{"formula": "Zr2Ni3", "sg": "Fdd2", "case": "(111) surface, sites: 1", "xc": "RPA, on RPBE's structures", "hydrogen adsorption energy in the random phase approximation [eV]": -0.99}